Formula, Symmetry, System, Method, Remark, "Hole barrier height from Si (HSE06, most stable facet) [eV]"
Ge3N4, P31c, (0001) surface, "band alignment (HSE06, as a correction to r2SCAN+rVV10)", about 0.3 eV less on a face of like energy, 2.03